DFT results

| Crystal | Case | Theory | Remark | Result |
|---|---|---|---|---|
| a free-standing (-101) film of 8 cation layers cut from monoclinic (P21/c) ZrO2 | with 1 × (O replaced by 2 F) on each face per 35 Å² cell | r2SCAN+rVV10 | not checked against measurements | deviation of the cation interplanar spacing d_1,2 from its bulk value (planes indexed from the surface, averaged over the two film surfaces) -6.3 %; deviation of the cation interplanar spacing d_2,3 from its bulk value (planes indexed from the surface, averaged over the two film surfaces) 4.1 %; deviation of the cation interplanar spacing d_3,4 from its bulk value (planes indexed from the surface, averaged over the two film surfaces) 0.7 %; deviation of the cation interplanar spacing d_4,5 from its bulk value (planes indexed from the surface, averaged over the two film surfaces) 0.3 % |
| a free-standing (-111) film of 3 cation layers cut from monoclinic (P21/c) HfO2 | with 4 × (O replaced by 2 F) on each face per 44 Å² cell | r2SCAN+rVV10 | not checked against measurements | deviation of the cation interplanar spacing d_1,2 from its bulk value (planes indexed from the surface, averaged over the two film surfaces) 5.6 % |